one Ni adatom at the A step of Ru(0001), the step with a square microfacet by RPBE (remark: the same calculation in r2SCAN+rVV10 missed its lab check on metal adatoms) => adsorption energy at the step's foot, from the free atom (negative if bound) -4.361 eV